LiIn₂AsTe₂ (space group I-4m2) by BEEF-vdW → bulk elastic modulus 30 GPa
chalcopyrite AgFeSe₂ by BEEF-vdW → maximum site-projected spin moment 3.205 μB
AlYSn₂ (space group I4/mmm) by HISS → cell volume per atom 23.3 Å^3/atom
Ga5Al2P3Sb4 (space group R3m), +3% biaxial strain in the (0001) plane by PBEsol → lowest zone-centre optic mode frequency (negative when imaginary) 29.55 cm⁻¹
double perovskite strontium aluminum tantalate (space group Fm-3m), -2.4% axial strain in the [001] direction by LDA (remark: without LO-TO splitting) → maximum zone-center phonon frequency (no LO-TO splitting) 907 cm⁻¹
SrLa2TiO6 (space group R-3) by PBEsol (remark: doubtful) → conduction-band effective mass 1.85 m₀
Mg₂Zn₃S₄Se (space group I-4m2) by PBE0 → elastic modulus C33 90.77 GPa, elastic modulus C44 33.80 GPa, Hill-averaged Poisson ratio 0.325, vL (polycrystal) 5.402 km s⁻¹, polycrystalline transverse sound velocity 2.753 km s⁻¹, Debye temperature (elastic) 329.7 K
Nb5Mo (space group Cmmm) by HSE06 → density of electronic states g(E) within roughly 0.2 eV on either side of the Fermi level 0.858 states/eV per atom
Sc₃PtGa₂Al₃ (space group P-62m) by AM05 → E_form -0.85 eV atom⁻¹
InAl₂NP₂ (space group I-4m2) by PBEsol → lowest zone-centre optic mode frequency (negative when imaginary) 80.04 cm⁻¹, mean κ_lat (T = 300 K) 13.89 W m-1 K-1, 300 K lattice thermal conductivity (LTC) transverse to the c axis 17.27 W m-1 K-1, direction-averaged lattice contribution to the thermal conductivity at 300 K with every element isotopically pure 13.91 W m-1 K-1
ScPtPd₂ (space group P4/mmm), 10 GPa by MS-B86bl → density of electronic states g(E) within roughly 0.2 eV on either side of the Fermi level 0.736 states/eV per atom, avg. Fermi velocity vF 3.685 10⁵ m/s
MgNiO₂ (space group P4/mmm) by HSE12s → calculated E_gap 4.68 eV